{"compound": "FeCoNi4", "space_group": "Pmm2", "method": "r2SCAN meta-GGA", "energy of formation [eV per atom]": -0.05}
{"compound": "Ag2TlAsS4", "space_group": "I222", "method": "DFT (PBEsol)", "energy of formation [eV per atom]": -0.14}
{"compound": "Co3Ni2Al5", "space_group": "P4/mmm", "method": "r2SCAN meta-GGA", "energy of formation [eV per atom]": -0.59}
{"compound": "SnPt2O6", "space_group": "C2/m", "method": "DFT-LDA", "energy of formation [eV per atom]": -1.14}
{"compound": "AgPt3Cu2Al10", "space_group": "Amm2", "method": "r2SCAN meta-GGA", "energy of formation [eV per atom]": -0.36}
{"compound": "Fe3Co2Pd", "space_group": "P4/mmm", "method": "DFT (PBEsol)", "energy of formation [eV per atom]": -0.01}
{"compound": "W2Se3Te", "space_group": "P2/m", "system": "2D slab, number of layers: 1", "method": "HSE06+D3(BJ)", "remark": "doubtful: it includes the strain energy of another functional's geometry", "energy of formation [eV per atom]": -0.30}
{"compound": "Ni3AgCu2Al8", "space_group": "Pm", "method": "mBEEF", "remark": "doubtful: it includes the strain energy of another functional's geometry", "energy of formation [eV per atom]": -0.26}
{"compound": "scandium(III) telluride", "space_group": "R-3c", "method": "HSE06 hybrid DFT", "energy of formation [eV per atom]": -1.43}
{"compound": "Sc6TeSSe", "space_group": "Cm", "method": "DFT (PBEsol)", "energy of formation [eV per atom]": -1.05}
{"compound": "Cs2PbSn2Te4", "space_group": "C2/m", "method": "HSE06 hybrid DFT", "energy of formation [eV per atom]": -0.67}
{"compound": "Rb4Cd4O2SeS3", "space_group": "P1", "method": "DFT (PBEsol)", "energy of formation [eV per atom]": -1.01}
{"compound": "Na3H2I", "space_group": "Immm", "method": "DFT (PBEsol)", "energy of formation [eV per atom]": -0.60}
{"compound": "GeGa2Te4", "space_group": "I-4", "method": "MS1", "energy of formation [eV per atom]": -0.15}
{"compound": "In2Ga6AsP3Sb4", "space_group": "Fmm2", "method": "DFT-LDA", "remark": "doubtful: it includes the strain energy of another functional's geometry", "energy of formation [eV per atom]": -0.17}
{"compound": "SrInSn4", "space_group": "Immm", "method": "DFT (PBEsol)", "energy of formation [eV per atom]": -0.32}
{"compound": "Sr3MgIn", "space_group": "Cmcm", "method": "DFT-LDA", "remark": "doubtful: it includes the strain energy of another functional's geometry", "energy of formation [eV per atom]": -0.27}
{"compound": "Ni2InSn3", "space_group": "Pn-3m", "method": "HSE06 hybrid DFT", "energy of formation [eV per atom]": -0.23}
{"compound": "Ba3Sr4", "space_group": "I4/mmm", "method": "r2SCAN+D4", "energy of formation [eV per atom]": 0.01}
{"compound": "YScAlInN4", "space_group": "P2/m", "method": "BLYP", "remark": "doubtful: it includes the strain energy of another functional's geometry", "energy of formation [eV per atom]": -0.97}
{"compound": "LaY6LuSi8", "space_group": "Cm", "method": "DFT (PBEsol)", "energy of formation [eV per atom]": -0.87}
{"compound": "CsI4", "space_group": "P21/c", "method": "TM", "remark": "doubtful: it includes the strain energy of another functional's geometry", "energy of formation [eV per atom]": -0.96}
{"compound": "dicopper oxide", "space_group": "P43212", "measured": "Cu2O (Cu2O type, Pn-3m): formation enthalpy -167 kJ/mol (298 K)", "method": "BEEF-vdW", "remark": "doubtful: it includes the strain energy of another functional's geometry", "energy of formation [eV per atom]": -0.28}
{"compound": "ThPbI6", "space_group": "P-31c", "method": "MACE-MPA-0 (machine-learned potential)", "energy of formation [eV per atom]": -1.18}